r²SCAN gives Li in an interstitial position (Li<sub>i</sub>) in Mg<sub>6</sub>Zn<sub>7</sub> intermetallic (space group #166) a net spin moment change of the simulation cell after inserting one lithium atom of 0.00 μ_B.